Simulation summary

Within optB88-vdW//rev-vdW-DF2, adsorbed Zn(C₂H₅) on W(110) (remark: the same calculation in rev-vdW-DF2 missed its lab check) is found to have a formation energy with Zn(s), CH₄(g) and H₂(g) as reference states of 0.67 eV.